2H-molybdenum diselenide, Nb on the Mo site (Nb_Mo), +3% equibiaxial strain parallel to (0001), Nb doping level 25% | HSE03 (remark: doubtful: the moment doesn't fit the electron count, so bands are partly filled on this k-mesh) | calculated electronic gap between occupied and empty levels: 0.000 eV | total magnetization of the cell: 0.653 μ_B | largest single-site spin moment (m_max): 0.487 μ_B
GaInO3 (R3c, no. 161), Pb on the In site (Pb_In), doped with 25% lead | HSEsol | calculated electronic gap between occupied and empty levels: 0.000 eV | largest single-site spin moment (m_max): 0.197 μ_B
WMoSe4 (Pmma), neutral Mo-on-Se antisite (next to 2 Mo and 1 W), 24-atom cell | LDA | calculated electronic gap between occupied and empty levels: 0.000 eV
Ge7Si (R3m, no. 160), P on the Si site (P_Si), 1 in every 4 substituted | GFN1-xTB (tight binding) | calculated electronic gap between occupied and empty levels: 0.000 eV
SiGe (P-3m1), As substituting for Ge (site 2 of 3), 1 in 24 | HSEsol (remark: doubtful: the step to a band edge, which was taken from another method's bands, may not hold here) | calculated electronic gap between occupied and empty levels: 0.000 eV
Sb2SeTe2 (C2/m, no. 12), Bi on the Te site (Bi_Te) (6-fold site), 1 in every 12 substituted | PBE+D3(BJ) | calculated electronic gap between occupied and empty levels: 0.000 eV
Ga2AlN3 (P3m1, no. 156), C on the N site (C_N) (site 5 of 6), doped with 16.7% carbon | PW91 | calculated electronic gap between occupied and empty levels: 0.000 eV
CdSiN2 (R3m, no. 160) | LDA | calculated electronic gap between occupied and empty levels: 0.000 eV
rhombohedral chromium(III) chloride (R-3, no. 148), Mn on the Cr site (Mn_Cr), 1 in every 8 substituted | HSE06 | calculated electronic gap between occupied and empty levels: 1.338 eV | total magnetization of the cell: 1 μ_B | largest single-site spin moment (m_max): 3.815 μ_B
B4AlNSb4 (Cm), neutral Al-on-B antisite (site 3 of 4), 30-atom cell | PBEsol | calculated electronic gap between occupied and empty levels: 0.000 eV
wurtzite indium nitride (P63mc, no. 186) | PBE | calculated electronic gap between occupied and empty levels: 0.000 eV
In4GaAs5 (Cm, no. 8) | r2SCAN | calculated electronic gap between occupied and empty levels: 0.032 eV
CdHgSSe (Pmm2, no. 25), neutral S-on-Hg antisite (S_Hg), supercell size: 32 atoms | HSEsol | calculated electronic gap between occupied and empty levels: 0.920 eV
Ga2Al3As4Sb (Cm), Sn substituting for Al (next to 3 As and 1 Sb), 1 in 9 | PBE | calculated electronic gap between occupied and empty levels: 0.000 eV
CuAu-ordered InGaSb2 | LDA | calculated electronic gap between occupied and empty levels: 0.000 eV
Zn6S5Se (P3m1, no. 156), P on the S site (P_S) (site 5 of 5), 1 in every 20 substituted | HSEsol | calculated electronic gap between occupied and empty levels: 0.000 eV
Sn2GeSi (P3m1, no. 156) | LAK | calculated electronic gap between occupied and empty levels: 0.000 eV
HfSnTe4 (I-4, no. 82), neutral Hf monovacancy (V_Hf), 30-atom supercell at -1.2% (001) epitaxial strain | BLYP | calculated electronic gap between occupied and empty levels: 0.083 eV
Sn4S7Se (Cm, no. 8), As on the S site (As_S) (site 3 of 7), doped with 14.3% arsenic | PBEsol+D3(BJ) | calculated electronic gap between occupied and empty levels: 0.000 eV
Mo2SSe3 (P-1), neutral Mo interstitial, 24-atom cell | rev-vdW-DF2 (remark: doubtful: the moment doesn't fit the electron count, so bands are partly filled on this k-mesh) | calculated electronic gap between occupied and empty levels: 0.000 eV
TiSn3S8 (R-3m, no. 166), P on the S site (P_S) (next to 2 Sn and 1 Ti), 1 in every 16 substituted | PBEsol (remark: doubtful: the moment doesn't fit the electron count, so bands are partly filled on this k-mesh) | calculated electronic gap between occupied and empty levels: 0.000 eV
zinc-blende InAs (F-43m), Pb substituting for In, 12.5% Pb | PBEsol | calculated electronic gap between occupied and empty levels: 0.000 eV
GaAlAs2 (P3m1, no. 156), Ge on the Al site (Ge_Al) (site 2 of 3), doped with 16.7% germanium | SCAN | calculated electronic gap between occupied and empty levels: 0.000 eV
WMoS2Te2 (P3m1, no. 156), vanadium on the W site, 1 in every 4 substituted | optB88-vdW | calculated electronic gap between occupied and empty levels: 0.000 eV